{"compound": "SiO₂(101) (α-cristobalite) with a surface Cl density of 4.9 nm⁻²", "system": "recoil ejection of Si from the surface, Si bonded to 4 O atoms of the slab and 3.37 Å lower than the highest atom, initial velocity along the outward normal, 1.63 nm² supercell, T = 0 K", "method": "r²SCAN molecular dynamics", "remark": "not checked against measurements", "estimated kinetic energy of outward center-of-mass motion of escaped SiCl₂ for a recoil of 28.59 eV [eV]": 3.18, "estimated kinetic energy of outward center-of-mass motion of escaped SiCl₂ for a recoil of 30.37 eV [eV]": 4.99}